{"formula": "tetragonal strontium magnesium tungstate", "case": "-2% (001) biaxial strain", "xc": "revPBE+SOC", "strain energy E_s [meV per atom]": 6.895, "average in-plane stress (σ_xx + σ_yy)/2 (tensile > 0) [GPa]": -4.362}
{"formula": "trigonal HfMoN2", "sg": "P-3m1", "case": "+1.6% equibiaxial strain in (10-10), other strain components zero", "xc": "PET-OMat-S (machine-learned potential)", "strain energy E_s [meV per atom]": 12.60, "average in-plane stress (σ_xx + σ_yy)/2 (tensile > 0) [GPa]": 10.84}
{"formula": "rhombohedral InGaN2", "sg": "R3m", "case": "[0001] axis strained by +1%, remaining dimensions unchanged", "xc": "PET-OMat-S (machine-learned potential)", "strain energy E_s [meV per atom]": 1.231, "σ (uniaxial, tension positive) [GPa]": 2.855}
{"formula": "orthorhombic Nb2WCrN4", "sg": "Amm2", "case": "-2% (001) biaxial strain", "xc": "PET-OMat-S (machine-learned potential)", "strain energy E_s [meV per atom]": 17.76, "average in-plane stress (σ_xx + σ_yy)/2 (tensile > 0) [GPa]": -14.51}
{"formula": "orthorhombic GeSi2O6", "sg": "C222", "case": "uniaxial [001] strain of -2%", "xc": "PET-OMat-S (machine-learned potential)", "strain energy E_s [meV per atom]": 1.432, "σ (uniaxial, tension positive) [GPa]": -1.515}
{"formula": "24R-SiC", "sg": "R3m", "case": "+2.4% biaxial strain in the (10-10) plane, other dimensions held", "xc": "PET-MAD-S 1.6 (machine-learned potential)", "strain energy E_s [meV per atom]": 18.78, "average in-plane stress (σ_xx + σ_yy)/2 (tensile > 0) [GPa]": 11.67}
{"formula": "cubic BaPtP", "sg": "P213", "case": "uniaxial [111] strain of -1.5%", "xc": "PET-OMAD-S (machine-learned potential)", "strain energy E_s [meV per atom]": 1.588, "σ (uniaxial, tension positive) [GPa]": -1.464}
{"formula": "Mo6RuNi", "sg": "Pm-3", "case": "-4.5% uniaxial strain along [001], other dimensions held", "xc": "PET-OMat-S (machine-learned potential)", "strain energy E_s [meV per atom]": 47.11, "σ (uniaxial, tension positive) [GPa]": -24.65}
{"formula": "monoclinic PtAgCu4", "sg": "Pm", "case": "+0.5% (001) biaxial strain", "xc": "EAM (force field)", "strain energy E_s [meV per atom]": 0.401, "average in-plane stress (σ_xx + σ_yy)/2 (tensile > 0) [GPa]": 0.974}
{"formula": "HgZnTe2", "sg": "R3m", "case": "+3% biaxial strain in the (0001) plane", "xc": "rev-vdW-DF2", "strain energy E_s [meV per atom]": 12.97, "average in-plane stress (σ_xx + σ_yy)/2 (tensile > 0) [GPa]": 1.987}
{"formula": "trigonal lithium indium telluride (LiInTe2)", "sg": "P3m1", "case": "+0.75% (0001) biaxial strain", "xc": "PET-MAD-S 1.6 (machine-learned potential)", "strain energy E_s [meV per atom]": 0.687, "average in-plane stress (σ_xx + σ_yy)/2 (tensile > 0) [GPa]": 0.441}
{"formula": "Mg2HfSiO6", "sg": "R3", "case": "+2.4% uniaxial strain along [0001], other dimensions held", "xc": "PET-OMat-S (machine-learned potential)", "strain energy E_s [meV per atom]": 4.630, "σ (uniaxial, tension positive) [GPa]": 5.725}
{"formula": "BaTiO3", "sg": "C2221", "case": "+1.5% uniaxial strain along [001]", "xc": "PET-OMat-S (machine-learned potential)", "strain energy E_s [meV per atom]": 2.117, "σ (uniaxial, tension positive) [GPa]": 3.223}
{"formula": "cubic barium stannate", "case": "uniaxial [111] strain of -1%", "xc": "CHGNet 0.3.0 (machine-learned potential)", "strain energy E_s [meV per atom]": 0.609, "σ (uniaxial, tension positive) [GPa]": -1.367}
{"formula": "trigonal Ga2Al4PAs5", "sg": "P3m1", "case": "sheared by +2.4% between the [0001] and [1-100] axes", "xc": "DFT-PBEsol", "strain energy E_s [meV per atom]": 1.320, "shear stress τ [GPa]": 0.786}
{"formula": "W2MoSi6", "sg": "C222", "case": "+0.5% biaxial strain in the (001) plane", "xc": "PBE0", "remark": "doubtful: it includes the strain energy of another functional's geometry", "strain energy E_s [meV per atom]": 1.497}
{"formula": "2H-SiGe", "case": "uniaxial [11-20] strain of +1.2%", "xc": "PET-OMAD-S (machine-learned potential)", "strain energy E_s [meV per atom]": 1.041, "σ (uniaxial, tension positive) [GPa]": 1.340}
{"formula": "hexagonal iron palladium (FePd)", "sg": "P63/mmc", "case": "+1% (0001) biaxial strain", "xc": "SevenNet-l3i5 (machine-learned potential)", "strain energy E_s [meV per atom]": 1.819, "average in-plane stress (σ_xx + σ_yy)/2 (tensile > 0) [GPa]": 2.034}
{"formula": "Nb2MnCoSb2", "sg": "R3m", "case": "+3% uniaxial strain along [11-20], other dimensions held", "xc": "DFT-PBE", "strain energy E_s [meV per atom]": 11.87, "σ (uniaxial, tension positive) [GPa]": 7.057}
{"formula": "orthorhombic BaSrZr2O6", "sg": "Amm2", "case": "uniaxial [010] strain of +0.75%", "xc": "rigid-ion Morse (force field)", "remark": "doubtful", "strain energy E_s [meV per atom]": 0.583, "σ (uniaxial, tension positive) [GPa]": 1.707}
{"formula": "NbW2Mo3S6Se6", "sg": "P-62m", "case": "+3% uniaxial strain along [0001], other dimensions held", "xc": "rev-vdW-DF2", "strain energy E_s [meV per atom]": 2.025, "σ (uniaxial, tension positive) [GPa]": 1.246}
{"formula": "monoclinic Ga2Al2SnO8", "sg": "C2/m", "case": "+2% equibiaxial strain in (001), other strain components zero", "xc": "DFT-PBEsol", "strain energy E_s [meV per atom]": 9.839, "average in-plane stress (σ_xx + σ_yy)/2 (tensile > 0) [GPa]": 7.373}
{"formula": "W3MoO12", "sg": "P4mm", "case": "+2% biaxial strain in the (001) plane", "xc": "DFT-PBEsol", "remark": "doubtful", "strain energy E_s [meV per atom]": 15.34}
{"formula": "tetragonal Fe2PtNi5", "sg": "P4/mmm", "case": "uniaxial [001] strain of -0.5%", "xc": "PET-OMat-S (machine-learned potential)", "strain energy E_s [meV per atom]": 0.139, "σ (uniaxial, tension positive) [GPa]": -0.734}
{"formula": "orthorhombic In3GaPAs3", "sg": "Pmm2", "case": "-3% equibiaxial strain in (001), other strain components zero", "xc": "PET-OMAD-S (machine-learned potential)", "strain energy E_s [meV per atom]": 20.49, "average in-plane stress (σ_xx + σ_yy)/2 (tensile > 0) [GPa]": -4.467}
{"formula": "monoclinic MgBiSbSe4", "sg": "C2/m", "case": "[100] axis strained by +2%, remaining dimensions unchanged", "xc": "DFT-PBE", "strain energy E_s [meV per atom]": 1.614, "σ (uniaxial, tension positive) [GPa]": 0.925}
{"formula": "tetragonal Pb4SeSTe2", "sg": "P4/mmm", "case": "sheared by +3% between the [001] and [110] axes", "xc": "WC", "strain energy E_s [meV per atom]": 1.326, "shear stress τ [GPa]": 0.447}
{"formula": "hexagonal Nb3Te4", "sg": "P63/m", "case": "uniaxial [1-100] strain of -1%", "xc": "SevenNet-0 (machine-learned potential)", "strain energy E_s [meV per atom]": 0.469, "σ (uniaxial, tension positive) [GPa]": -0.565}
{"formula": "hexagonal AlSn", "sg": "P-6m2", "case": "uniaxial [0001] strain of -1.5%", "xc": "DFT-r2SCAN", "remark": "doubtful", "strain energy E_s [meV per atom]": 1.858}
{"formula": "rhombohedral Mg2Cd4ZnS7", "sg": "R-3m", "case": "+1% (0001) biaxial strain", "xc": "DFT-PBE", "strain energy E_s [meV per atom]": 1.640, "average in-plane stress (σ_xx + σ_yy)/2 (tensile > 0) [GPa]": 1.342}
{"formula": "trigonal CdHgTe2", "sg": "P3m1", "case": "sheared by +5.4% between the [11-20] and [1-100] axes", "xc": "DFT-PBE", "strain energy E_s [meV per atom]": 3.783, "shear stress τ [GPa]": 0.635}
{"formula": "orthorhombic Ti2WRu3", "sg": "Cmmm", "case": "uniaxial [100] strain of -0.5%", "xc": "PET-MAD-S 1.6 (machine-learned potential)", "strain energy E_s [meV per atom]": 0.232, "σ (uniaxial, tension positive) [GPa]": -1.011}